Calculated properties

## ordered IrGa$_{0.75}$Al$_{0.25}$ (P4/mmm), $\mathrm{Ir_{Ga}}^{0}$ (site 1 of 2), 32 atoms per supercell, pure elements as reference
DFT-r2SCAN results
formation energy: 2.1 eV

## modified-fluorite RuO$_2$, $\mathrm{N_{O}}$, 1-in-32 replacement
TM results
remark: doubtful: it includes the strain energy of another functional's geometry
ΔE$_{sub}$: 2.7 eV

## MgFe$_2$ (Fd$\bar{3}$m), $\mathrm{Cu_{Mg}}$, 1-in-8 replacement
AM05 results
remark: doubtful: it includes the strain energy of another functional's geometry
ΔE$_{sub}$: 0.5 eV

## V2Nb3Ta2C7 (R3m), N substituting for C (site 5 of 7), 14.3% N
DFT-r2SCAN results
lattice parameter a: 3.104 angstrom
lattice constant c: 53.01 angstrom
average distance from the impurity site to the 6 nearest atoms: 2.204 angstrom
volume change per atom: -0.400 %

## Hf5Si3 (P63/mcm), Fe substituting for Si, 8.33% Fe
DFT-r2SCAN results
electronic density of states near the Fermi level (within about 0.4 eV): 0.512 states/eV per atom
spin polarisation near the Fermi level: -0.99 %
total magnetic moment per cell: 2.582 μB
largest on-site spin moment: 2.515 μB

## Ti$_2$Se$_3$(010) (P2$_1$/m), slab thickness = 7.0 Å
DFT-r2SCAN results
calculated minimum direct band gap: 0.242 eV

## RbO$_3$(001) (P2$_1$/c), slab thickness = 3.7 Å
DFT-r2SCAN results
E$_{vac}$ − E$_{VBM}$: 4.2 eV

## AcYTl$_2$Se$_4$ (P2/m), $\mathrm{Hg_{Tl}}$ (site 1 of 2), 1-in-8 replacement
DFT-PBEsol results
remark: doubtful: the moment doesn't fit the electron count, so bands are partly filled on this k-mesh
total magnetic moment per cell: 0.659 μB
largest on-site spin moment: 0.209 μB